First-principles data

* Au2Nb3, (110) slab, about 10 Å thick, with Ti for the outermost Nb: DFT (PBEsol) density of states within about 0.2 eV of the Fermi energy 1.044 states/eV per atom, spin polarization near the Fermi level 1.80 %, largest local magnetic moment (spin contribution) 0.551 μ_B